a-HfO2 with an OH site density of 6.7 sites/nm², reaction acetone → C3H5O* + H* (as an enolate), 1.19 nm² cell, gas at 10 Pa | transition-state theory on ωB97M-V//r2SCAN+rVV10 (remark: r2SCAN+rVV10 missed its lab check on sticking probabilities; one patch of a glass that a learned potential made; with estimated vibrations) | log10 of the first-order rate constant for reaction of the adsorbed species, in s⁻¹, at 250 °C 1.8